{"formula": "ScW2Al4", "sg": "I4/mmm", "xc": "r2SCAN", "states at the Fermi level [per eV per atom]": 0.41}
{"formula": "orthorhombic Nb3WIr4", "sg": "Pmmm", "xc": "r2SCAN", "calculated band gap with spin-orbit coupling [eV]": 0.00}
{"formula": "monoclinic Li2BiPuS4", "sg": "P2/m", "xc": "r2SCAN", "formation energy [eV/atom]": -1.38}
{"formula": "orthorhombic ordered Ga0.2Al0.8Sb", "sg": "Imm2", "xc": "r2SCAN+rVV10", "elastic constant (C11) [GPa]": 106, "elastic constant (C12) [GPa]": 22.9, "elastic constant (C13) [GPa]": 42.0, "elastic constant (C22) [GPa]": 107, "elastic constant (C23) [GPa]": 42.1, "elastic constant (C33) [GPa]": 87.3}
{"formula": "rhombohedral K2AgIn3F12", "sg": "R-3m", "xc": "r2SCAN with spin–orbit coupling", "valence spin splitting [meV]": 0.00, "valence spin splitting coefficient α [eV Å]": 0.00, "conduction spin splitting [meV]": 0.00, "conduction spin splitting coefficient α [eV Å]": 0.00}
{"formula": "cubic Y3Ga3Cr2O12", "sg": "Ia-3d", "xc": "HSE06", "calculated least direct gap [eV]": 4.88}
{"formula": "orthorhombic ScAlTe3", "sg": "Ama2", "xc": "HSE06", "calculated band gap [eV]": 1.37}
{"formula": "Zr3Mn2Ga", "sg": "P4/mmm", "xc": "r2SCAN", "nearest neighbours (Zr–Ga) [Å]": 2.93, "nearest neighbours (Zr–Mn) [Å]": 2.95}
{"formula": "C10H8N6O4Tl2", "sg": "P21/c", "xc": "r2SCAN+rVV10", "elastic constant (C11) [GPa]": 23.6, "elastic constant (C12) [GPa]": 22.5, "elastic constant (C13) [GPa]": 23.3, "elastic constant (C22) [GPa]": 40.6, "elastic constant (C23) [GPa]": 20.5, "elastic constant (C33) [GPa]": 35.3}
{"formula": "Cs2KInSb2", "sg": "Ibam", "xc": "r2SCAN+rVV10", "electrons per atom (filled shells, Cs 5p)": 6.0, "band centre from the valence band top (filled shells, Cs 5p) [eV]": -9.60, "electrons per atom (filled shells, K 3p)": 6.0, "band centre from the valence band top (filled shells, K 3p) [eV]": -14.63, "electrons per atom (filled shells, In 5s)": 1.2, "band centre from the valence band top (filled shells, In 5s) [eV]": -5.14}
{"formula": "monoclinic NaTlCa2Cl8", "sg": "P2/m", "xc": "r2SCAN+rVV10", "electron mass (at 18° from c) [m_e]": 1.1, "electron mass (at 18° from the normal to the bc plane) [m_e]": 1.7, "electron mass (along b) [m_e]": 1.8}
{"formula": "hexagonal ThRhP", "sg": "P63/mmc", "xc": "r2SCAN", "volume [Å³/atom]": 19.7}
{"formula": "sarabauite (CaSb10O10S6)", "xc": "r2SCAN", "field gradient Vzz (Ca) [×10²¹ V/m²]": 1.97, "field gradient's asymmetry (Ca)": 0.68, "quadrupole coupling size (Ca) [MHz]": 1.94, "highest NQR line (Ca) [MHz]": 0.395}
{"formula": "AgZnGa2", "sg": "C2/c", "xc": "r2SCAN", "states at the Fermi level per eV per atom of its element (Ag 4d)": 0.056, "states at the Fermi level per eV per atom of its element (Zn 3d)": 0.009, "states at the Fermi level per eV per atom of its element (Ga 4s)": 0.080, "states at the Fermi level per eV per atom of its element (Ga 4p)": 0.30}
{"formula": "MnNi2CuN", "sg": "P4/mmm", "xc": "r2SCAN", "interband ε2 (0.5 eV)": 57, "interband ε2 (0.75 eV)": 34, "interband ε2 (1 eV)": 22, "interband ε2 (1.25 eV)": 22, "interband ε2 (1.5 eV)": 18, "interband ε2 (2 eV)": 20}
{"formula": "CsNaZrCl6", "sg": "P-31c", "xc": "r2SCAN+rVV10", "distance to the next valence band [eV]": 0.00}